Simulation summary

| compound | symmetry | case | functional | density of electronic states g(E) within roughly 0.2 eV on either side of the Fermi level [states/eV per atom] |
|---|---|---|---|---|
| Ba2BiTaO6 | P4/mmm | at 3 GPa | DFT-LDA | 0.087 |
| Ta3Ge | Pm-3n | on the lattice of Ta3Sn | GGA-PBEsol | 1.102 |